Computed values

In2B3N5 (I-4m2) by r²SCAN -> mean atomic volume 9.1 A^3/atom
Hf₃TeSe₈ (R3̄m, no. 166) by HSE06 (remark: doubtful: it includes the strain energy of another functional's geometry) -> formation energy from the elements -1.12 eV atom⁻¹